DFT results

formula	symmetry	method	remark	energy of formation [eV/atom]
WHf₂SSe₅	Cm	MACE-MPA-0 (machine-learned potential)	doubtful: it includes the strain energy of another functional's geometry	-1.01
Ti₄C₂TeSe	P6̄m2	DFT-r2SCAN	-	-1.06
C₁₆H₁₆N₂S₄	P1̄	DFT-r2SCAN	doubtful: it includes the strain energy of another functional's geometry	-0.03
TlCoF₃	P4/mmm	DFT-r2SCAN	-	-2.07
CdMg₃O₄	R3̄m	RPA@r2SCAN	-	-2.57
ZrScTi2Ni8Ga4	I4/mmm	DFT-PBEsol	-	-0.59
LiAg₂MoO₃F₃	R3	DFT (LDA)	doubtful: it includes the strain energy of another functional's geometry	-1.92
MgCrCo₂B₄	Pmmm	RPA@PBEsol	doubtful: it includes the strain energy of another functional's geometry	-0.23